| Crystal | Method | Shortest adatom–Ag bond length at the saddle point of the hop with the lowest activation energy [Å] | Adatom z coordinate at the saddle point of the easiest hop, with the clean surface's topmost atom at z = 0 [Å] | q_Bader at the saddle point of the easiest hop [e] | Adatom local spin magnetic moment, magnitude, by Hirshfeld analysis at the saddle of the minimum-barrier hop [Bohr magnetons] |
|---|---|---|---|---|---|
| a single Ni adatom on Ag(111) under 1.5% of biaxial tension | r2SCAN+rVV10 | 2.47 | 1.80 | 0.11 | 1.11 |